When Cs2HgPo4Sn (I-42m) is calculated with r²SCAN with spin-orbit coupling, the energy gap from the r2SCAN meta-GGA with spin-orbit interaction is 0.00 eV.
When Au2BrCs3 (Cmcm) is calculated with r²SCAN with spin-orbit coupling, the energy gap from the r2SCAN meta-GGA with spin-orbit interaction is 1.76 eV.
We ran r²SCAN with spin-orbit coupling on FK3Te (Pm-3m) and found that its energy gap from the r2SCAN meta-GGA with spin-orbit interaction is 3.01 eV.
We ran r²SCAN with spin-orbit coupling on zinc-blende ZnSe (F-43m) and found that its energy gap from the r2SCAN meta-GGA with spin-orbit interaction is 1.75 eV. In the lab, ZnSe (F-43m) shows a band gap of 2.6 eV (300 K).
When TaTe4Tl3 (I-43m) is calculated with r²SCAN with spin-orbit coupling, the energy gap from the r2SCAN meta-GGA with spin-orbit interaction is 1.40 eV.
We ran r²SCAN with spin-orbit coupling on Li3Y2AsP2 (R3m) and found that its energy gap from the r2SCAN meta-GGA with spin-orbit interaction is 0.00 eV.
When BiLuO6W (Pc) is calculated with r²SCAN with spin-orbit coupling, the energy gap from the r2SCAN meta-GGA with spin-orbit interaction is 2.97 eV.